gaseous [WF5]2 by ωB97M-V//PBE0-D3(BJ) (remark: a ground state's spin is unsure) => electronic ground-state spin multiplicity 3
a-GaZnO (Ga:Zn = 1:5), O atom (bonded to 1 Ga and 3 Zn at 1.87 to 2.08 Å), undefected host, quenched structure no. 1 by LAK on r2SCAN geometries (remark: such values missed their lab check; a learned potential made the glass) => ¹⁷O quadrupole coupling constant (C_Q) -2.87 MHz
amorphous oxide with a metal composition of In:Ga:Zn = 1:2:1, O atom (bonded to 3 Ga; 3.82 Å from the defect) at interstitial H (charge -1; as H on metal; nearest metals Zn at 1.7 Å, Ga at 1.9 Å, Zn at 2.6 Å, Ga at 2.9 Å and In at 3.0 Å) by LAK on r2SCAN geometries (remark: such values missed their lab check; a learned potential made the glass; usually not the lowest form at this charge; includes a lasting rearrangement of the glass) => ¹⁷O quadrupole coupling constant (C_Q) 5.09 MHz
H2S adsorbed on fluorinated α-Al2O3(0001), with 15.3 bridging F per nm², coverage 0.73 per nm², intact by rev-vdW-DF2//r2SCAN+rVV10 (remark: not checked against measurements) => adsorption energy (negative if bound) -0.14 eV
the aqueous cleavage of the Zr-N bond of Zr(OH)3-NHZr(OH)3 (a cluster model of the oxidised surface of a nitride of Zr) by OH⁻, 3 further explicit waters, etchant at 1 mol/L, hydrolysis by ωB97M-V/C-PCM//B3LYP-D4 (remark: this method missed its lab check; rough, as its top isn't a saddle; the metal has fewer neighbors than in many solids, so may react far more easily than its film; the metal may hold too few waters; ωB97M-V's barriers on metals are below measured ones; forms with a further bridge, which can be much lower, were left out) => free energy of activation ΔG<sub>act</sub> (25 °C, max. rise from reactants or any prior minimum) 45.8 kJ mol⁻¹, log10 of the per-bond transition state theory rate in s⁻¹ at 25 °C in 1 M etchant 4.8
Cu(111) with 1.1×10¹⁴ cm⁻² I adsorbed on the terrace, etch step *Cu + *I → CuI(g) (the Cu is an adatom, and takes I from the terrace), cell area 0.88 nm² by r2SCAN+rVV10 (remark: not checked against measurements; a higher saddle may lie on the way) => energy barrier 0.04 eV, backward barrier from the adsorbed product state 0.14 eV, E<sub>a</sub>,overall (largest rise from any state to a later one, incl. desorption) 3.11 eV
InGaZnO<sub>4</sub> (amorphous), O atom (bonded to 2 Ga and 1 Zn at 1.83 to 2.12 Å), undefected host, quenched structure no. 2 by HSE06 on r2SCAN geometries (remark: such values missed their lab check; a learned potential made the glass) => ¹⁷O quadrupole coupling constant (C_Q) 4.57 MHz
Ta self-diffusion along the Σ5 (310)[001] symmetric tilt grain boundary in bcc Ta by GGA-PBEsol (remark: the same calculation in r2SCAN missed its lab check) => activation enthalpy of diffusion in the [001] direction, including any defect formation enthalpy 1.80 eV, activation enthalpy of diffusion in the [1-30] direction, including any defect formation enthalpy 1.80 eV, activation energy difference relative to bulk diffusion, along the easiest direction -2.04 eV
the reaction CHCHCHC* → CHCHC* + CH* on Ru/Si-terminated CsCl-type RuSi(110) by rev-vdW-DF2 (remark: this method missed its lab check) => forward activation barrier from the adsorbed reactant 1.54 eV
amorphous oxide with a metal composition of In:Ga:Zn = 3:1:1, O atom (neighbours Ga at 2.01 Å (which has 5 O), In at 2.20 Å (5 O), In at 2.20 Å (5 O), In at 2.27 Å (5 O)), undefected host, quenched structure no. 3 by r²SCAN (remark: not checked against measurements; a learned potential made the glass) => initial-state ΔBE(O 1s) vs. the O mean in the defect-free film 0.01 eV
polar orthorhombic (Pca21) Hf0.5Zr0.5O2 with Sc on 6.25% of the cation sites and compensating vacancies on 1.56% of the O sites, (111) film at -2% biaxial strain, one quasi-random Hf15Zr15Sc2O63 cell by r2SCAN+rVV10 => volume/cation 32.75 Å3, d<sub>polar</sub>, anion average, referenced to fluorite sites 0.282 Å, mean in-plane stress (tensile positive) -8.2 GPa
CuAu-ordered Ga<sub>0.5</sub>Al<sub>0.5</sub>As (space group No. 115), Zn<sub>i</sub>, ordered phase of the alloy by DD-RSH-CAM (remark: a lower state may be missing; a charge may not be stable; this method missed its lab check) => ε(2+/+) − E<sub>v</sub> 1.20 eV, E<sub>c</sub> − ε(2+/+) 0.84 eV, ε(+/0) − E<sub>v</sub> 1.38 eV, E<sub>c</sub> − ε(+/0) 0.65 eV
O on the clean (-111) surface of monoclinic HfO<sub>2</sub>, adsorbate density 0.76 nm^-2 by HSE06-D3//r2SCAN+rVV10 (remark: not checked against measurements) => adsorption energy (negative if bound) -2.49 eV, adsorption energy using one-half the total energy of free O<sub>2</sub> as the zero 0.23 eV
an O vacancy near the interface of Hf0.5Zr0.5O2/SiO2 on Si(001), 3.7 Å into the amorphous Hf0.5Zr0.5O2 from interface 3, the second interface of SiO2 with Hf0.5Zr0.5O2, at a site bonded to 2 Hf + 1 Zr by HISS (remark: one site in one model; a lower structure may be missing; the same calculation in HSE06 missed its lab check) => Fermi energy relative to the Si VBM at which charge states +2 and 0 are equally stable 0.75 eV
exchange reaction TaCl<sub>5</sub>(g) + SiH<sub>2</sub>Cl<sub>2</sub>(g) → TaHCl<sub>4</sub>(g) + SiHCl<sub>3</sub>(g) by ωB97M-V//ωB97X-D3(BJ) (remark: not checked against measurements) => 298 K activation enthalpy for the singlet channel measured from the separated-reactant asymptote 66.3 kJ mol⁻¹
Si, Au<sub>i</sub>, +1 charge state, 1 × 10²⁰ defects per cm³, excluding phonon scattering by free carriers by PBEsol (partly with r2SCAN force constants) + T-matrix and Boltzmann transport (remark: the same calculation in r2SCAN missed its lab check on dopants that give free carriers; from a small supercell, whose images affect the defect strongly; rough, as an atom is too loosely held to be harmonic) => mean inverse phonon lifetime at 1 THz from defect-induced force-constant changes alone 0.060 ns⁻¹, mean inverse phonon lifetime at 1.5 THz from defect-induced force-constant changes alone 0.36 ns⁻¹, mean inverse phonon lifetime at 2 THz from defect-induced force-constant changes alone 2.0 ns⁻¹, mean inverse phonon lifetime at 3 THz from defect-induced force-constant changes alone 85 ns⁻¹, mean inverse phonon lifetime at 4 THz from defect-induced force-constant changes alone 120 ns⁻¹, mean inverse phonon lifetime at 6 THz from defect-induced force-constant changes alone 160 ns⁻¹